Calculated properties

We ran r2SCAN on Ti2TaZnC2 (space group P63/mmc, No. 194) and found that its shear modulus is 106 GPa and its Young's modulus is 262 GPa. When Ca5Zn3Ge4O16 (space group P-1, No. 2) is calculated with r2SCAN, the shear modulus is 45 GPa and the Young's modulus is 118 GPa. We ran r2SCAN on Li8TlPb2BiO12 (space group P2, No. 3) and found that its shear modulus is 47 GPa and its Young's modulus is 121 GPa. We ran r²SCAN+rVV10 on low-temperature LaIr2Si2 and found that its shear modulus is 112 GPa and its Young's modulus is 273 GPa. We ran r2SCAN on HfZrC2 (space group I41/amd, No. 141) and found that its shear modulus is 183 GPa and its Young's modulus is 437 GPa. We ran r²SCAN+rVV10 on Zr3Te7 (space group Pmmn, No. 59) and found that its shear modulus is 19 GPa and its Young's modulus is 46 GPa. When Ni2SnSb (space group P-6m2, No. 187) is calculated with r²SCAN+rVV10, the shear modulus is 62 GPa and the Young's modulus is 161 GPa. When AgGa4As3Se2 (space group I-4m2, No. 119) is calculated with r²SCAN+rVV10, the shear modulus is 30 GPa and the Young's modulus is 78 GPa.